{"formula": "AgSeO3", "sg": "#11", "case": "+4.5% (001) biaxial strain", "xc": "MACE-MPA-0 (machine-learned potential)", "remark": "without LO-TO splitting", "highest zone-center phonon [cm-1]": 818}
{"formula": "MgTe", "sg": "#166", "xc": "rev-vdW-DF2", "remark": "without LO-TO splitting", "highest zone-center phonon [cm-1]": 250}